Calculated properties

Crystal	Space group	Case	Functional	Remark	Resistivity times mean free path, ρλ (along c) [10⁻¹⁶ Ω m²]
Mg2Cu	P63/mmc	on the lattice of Mg2Pd	PBEsol	-	10.53
Ta-Zr compound TaZr₂	I4/mmm	-	PBEsol	-	5.423
Si₂Sn	P4/nmm	-	PBEsol	-	538.7
discandium carbide	I4₁/amd	-	PBEsol	-	30.98
LaRu₂GeSi	I4mm	on the lattice of LaCo2GeSi	PBEsol	-	8.363
MgRh₂CuB (magnesium rhodium copper boride)	P4/mmm	on the lattice of MgRh2PtB	PBEsol	doubtful: two programs disagree under PBEsol	56.60
SrPdSn3	I4mm	-	PBEsol	-	24.87
SrMgZnSi₂ (strontium magnesium zinc silicide)	I4̄m2	-	r²SCAN	-	41.80